Simulation summary

According to mBEEF, an In<sub>Sn</sub> center (site 3 of 4) in TaSn<sub>4</sub>S<sub>7</sub>Se<sub>3</sub> in P3m1, No. 156 (1 in 12) has an electronic density of states near the Fermi level (within about 0.4 eV) of 0.215 states/eV per atom. At the HSE06 hybrid DFT level, a neutral H interstitial in NiAgCu2 in I4/mmm (32-atom cell) shows an electronic density of states near the Fermi level (within about 0.4 eV) of 0.261 states/eV per atom.